First-principles data

Calculations on Cu2MgIn2S5 (Cm) with r2SCAN with the gap of HSE06, with independent particles yield a film's extinction coefficient k at 248 nm of 0.78 and a film's refractive index n at 248 nm of 2.77.